PBE+D3(BJ) predicts that an atomically thin sheet of Sn2HfS4Se2 (Cm, monoclinic) (1 layer) has an average nearest-neighbor distance ⟨d_NN⟩ of 2.591 Å, a vertical distance between the top and bottom atoms of 3.210 Å, a cell parameter a of 3.694 Å and a lattice constant b of 19.32 Å. GGA-PBEsol gives a (100)-oriented C49 titanium disilicide surface (Cmcm, orthorhombic) (3.5 Å film) an average nearest-neighbor distance ⟨d_NN⟩ of 2.435 Å, a film thickness (nucleus to nucleus) of 2.366 Å and a separation of the closest pair of atoms of 2.373 Å. GGA-PBEsol predicts that a (11-20)-oriented thallium indium sulfide-II surface (7.7 Å film) has an average nearest-neighbor distance ⟨d_NN⟩ of 2.632 Å, a film thickness (nucleus to nucleus) of 6.646 Å and a separation of the closest pair of atoms of 2.473 Å. GGA-PBEsol gives the (010) surface of SrSnO2 (P21/m) (8.9 Å film) an average nearest-neighbor distance ⟨d_NN⟩ of 2.138 Å, a film thickness (nucleus to nucleus) of 6.652 Å and a separation of the closest pair of atoms of 2.017 Å.